Simulation summary

r²SCAN run on V2NbHfTa2C4 [Pm, no. 6], SL with (m, n) = (1, 1) finished: average bond length from Nb to its 3 closest atoms = 2.147 angstrom, average bond length from Hf to its 3 closest atoms = 2.201 angstrom
rev-vdW-DF2 run on SbAsS2I2 [Pmc21, no. 26], SL with (m, n) = (2, 2) (remark: doubtful) finished: hole effective mass (harmonic mean over directions) = 1.624 m₀
PBE+D3(BJ) run on SnVS4 [P-3m1, no. 164] finished: lattice parameter a = 3.476 angstrom, cell parameter along the c axis = 11.24 angstrom, density ρ = 4.204 g/cm^3, average nearest-neighbor distance ⟨d_NN⟩ = 2.471 angstrom, average bond length from S to its 3 closest atoms = 2.471 angstrom
HSE06@PBE run on Sb2SeTe2, sheet, two layers, parallel, Te over Se (remark: doubtful) finished: conduction band minimum below the vacuum level = 4.7 eV
rev-vdW-DF2 run on SnSTe, atomically thin sheet, bilayer, 0° twist, Te atop S (remark: doubtful) finished: electron work function = 5.7 eV
revPBE run on AlGaInAs3 [Pc, no. 7], SL with (m, n) = (2, 2) finished: hole effective mass (harmonic mean over directions) = 0.108 m₀
PBE+D3(BJ) run on GaInSeTe, atomically thin sheet, 2L, θ = 180°, Te atop In (remark: doubtful) finished: conduction band minimum below the vacuum level = 4.6 eV
LDA (VWN) run on Zr2CS MAX phase [P63/mmc, no. 194] finished: N(E) within ~0.4 eV of E_F = 0.243 states/eV per atom
rVV10 run on WSeTe, atomically thin sheet, 2L, θ = 180°, Se atop Te (remark: doubtful) finished: conduction band minimum below the vacuum level = 3.4 eV
GGA-PBEsol run on V3Mn3Pb2 [P-6m2] finished: N(E) within ~0.4 eV of E_F = 0.849 states/eV per atom, spin polarization near the Fermi level = 22.73 %, maximum site-projected spin moment = 1.263 Bohr magnetons
r²SCAN run on BiLi2SbS4 [Pmma, no. 51], SL with (m, n) = (2, 2) finished: density ρ = 4.736 g/cm^3, average nearest-neighbor distance ⟨d_NN⟩ = 2.674 angstrom, lattice parameter a = 5.556 angstrom, unit-cell edge length b = 5.352 angstrom, cell parameter along the c axis = 11.15 angstrom, average bond length from Bi to its 6 closest atoms = 2.766 angstrom
GGA-PBEsol run on AuPt [Cmmm, no. 65], SL with (m, n) = (3, 3) finished: N(E) within ~0.4 eV of E_F = 0.726 states/eV per atom